PtAl7 (P-1); SCAN; computed bandgap 0.00 eV
Mg3CdS4 (P-43m), -2.25% uniaxial strain along [001], other dimensions held; HSEsol; computed bandgap 3.78 eV
In2GaTe3 (P-3m1), -2% biaxial strain in the (0001) plane; DFT-HSE06; computed bandgap 0.00 eV
ordered Mg0.5Zn1.5Ni (P6/mmm); mBEEF; computed bandgap 0.00 eV
2H-vanadium(IV) sulfide; HSE06+D3(BJ) (remark: doubtful); computed bandgap 0.26 eV
SrZn2F6 (C2/m); DFT-HSE06; computed bandgap 6.93 eV
SrBO3 (P1); SCAN+rVV10; computed bandgap 4.36 eV
Ge4C (R3m), +1% biaxial strain in the (0001) plane; HSE12 (remark: doubtful); computed bandgap 0.20 eV
AlPS3Se (P1); DSH; computed bandgap 3.69 eV
rutile (titanium(IV) oxide); vdW-DF-cx; computed bandgap 1.81 eV; vs lab value: band gap 3.03 eV (rutile, bulk)
calcium monoaluminate (Cmcm); DSH; computed bandgap 7.92 eV
strontium carbonate (R3m); DFT-r2SCAN; computed bandgap 5.07 eV
ZnAg (I4_1/amd); HSE12s; computed bandgap 0.00 eV; vs lab value: ZnAg (phase not stated): band gap 0 eV (metallic, no gap)
Sr4Mg2BiAsSb2 (Pm), on the lattice of Ba4Mg2BiAsSb2; DFT (LDA); computed bandgap 0.62 eV
Ga2In2As2PSb (P2); TPSSh (remark: doubtful: the run may have ended in a false, metastable or unconverged electronic or spin state); computed bandgap 0.15 eV
LaNi2As2 (I4/mmm); HSEsol; computed bandgap 0.00 eV